When the band of the bend of SiH bonded to three Si (8 modes per cell) beside the reacting site before the step GeCl4(g) → GeCl3* + Cl* (at two bonded surface atoms (bare Si and bare Si)) on Si(110) covered with hydrogen except at the reacting site (simulation cell of 1.3 nm²) is calculated with r²SCAN+rVV10, the intensity-weighted mean harmonic frequency is 626 cm^-1 and the harmonic frequency of the deuterated isotopologue (D replacing H) is 467 cm^-1.
We ran r²SCAN+rVV10 on the band of the rock of CH3 bonded to Si (the highest in wavenumber of 3 such; 2 modes per cell) at the reacting site after the step O-H* + SiMe3(NEt2) → O-SiMe2(NEt2)* + CH4 on a-SiO$_2$ with 4.1 surface OH sites per nm² (simulation cell of 1.5 nm²) (remark: such values missed their lab check in r2SCAN+rVV10; one small patch, and a learned potential made the glass; the product may have lower forms) and found that its intensity-weighted mean harmonic frequency is 837 cm^-1.
We ran GGA-PBEsol on the band of the symmetric Mo-C stretch of CH bonded to two C and Mo (mixed with the symmetric Mo-C stretch of CH bonded to two C and two Mo; one mode per cell) at the reacting site after the step C5H5* → C5H4* + H* (earlier: Cp is adsorbed alone) on clean Mo(110) (simulation cell of 1.1 nm²) (remark: such values missed their lab check in r2SCAN+rVV10; the product may have lower forms) and found that its harmonic vibrational wavenumber ν̃ is 369 cm^-1.
When the band of the bend of OH bonded to two Hf (the higher in wavenumber of 2 such; one mode per cell) at the reacting site before the step O-H* + O-MoO2Cl* → (O)2MoO2* + HCl (earlier: MoO2Cl2 binds at O-H and loses Cl as HCl) on HfO$_2$(001) (monoclinic, hydroxylated, 7.6 bridging OH/nm²) (simulation cell of 1.1 nm²) is calculated with GGA-PBEsol (remark: such values missed their lab check in r2SCAN+rVV10), the harmonic vibrational wavenumber ν̃ is 1241 cm^-1.
When O at the P position (O$_{\mathrm{P}}$) in indium phosphide (charge +1, Td symmetry, local vibrational mode: the only one, 3-fold degenerate, in a phonon gap) is calculated with PBEsol at r²SCAN's lattice (remark: its lab check passed, but had no case like this), the harmonic wavenumber for a supercell of 64 lattice sites with single-k-point sampling is 263 cm^-1.
We ran RPBE at r²SCAN's lattice on a defect pair of F at the O position and Si at the Y position (F$_{\mathrm{O}}$–Si$_{\mathrm{Y}}$) in cubic yttria (charge -1, C1 symmetry, local vibrational mode: the 2nd highest of 2, mainly a stretch of O-Si) (remark: its lab check passed, but had no case like this) and found that its ω$_{harm}$ is 693 cm^-1.
When a defect pair of B at the Ga position and a Li interstitial defect (B$_{\mathrm{Ga}}$–Li$_{\mathrm{i}}$) in gallium nitride (charge +1, Cs symmetry, local vibrational mode: the 4th highest of 9, mostly of atoms other than the defect's Li and B, in a phonon gap) is calculated with r2SCAN meta-GGA (remark: its lab check passed, but had no case like this), the ω$_{harm}$ is 489 cm^-1 and the harmonic vibrational frequency with the defect's ¹¹B replaced by ¹⁰B is 490 cm^-1.
We ran GGA-PBEsol on the band of the Hf-O stretch of OH bonded to Ga and Hf (one mode per cell) at the reacting site after the step O-HfCl3* + H2O → O-HfCl2(OH)* + HCl (earlier: HfCl4 binds at O-H and loses Cl as HCl) on amorphous InGaZnO4 with 6.9 OH per nm² (1.2 nm² cell) (remark: such values missed their lab check in r2SCAN+rVV10; one small patch, and a learned potential made the glass; other bonds also changed, which the equation doesn't show; the product may have lower forms) and found that its harmonic vibrational wavenumber ν̃ is 544 cm^-1.